Calculated properties

Crystal  Space group  System  Functional  Remark  Result
TaCo2  Fd-3m  In_Co, 1 of 16 replaced  r2SCAN  doubtful  total magnetic moment per cell 24.21 μB
TaSiC2  Cm  -  r2SCAN  -  a-axis length 11.04 Å; lattice parameter b 3.248 Å; c 6.152 Å; crystal density 8.259 g/cc; mean nearest-neighbour (NN) spacing 1.931 Å; interaxial angle β in the conventional cell 121.8 °
NiAs-type SnCu  -  -  PBEsol  -  near-Fermi-level density of states (DOS, window half-width ≈ 0.4 eV) 0.313 states/eV per atom
Zr4SnSe5Te5  P3m1  Sb_Te (site 5 of 5), 1 of 15 replaced  rVV10  -  substitutional energy 1.43 eV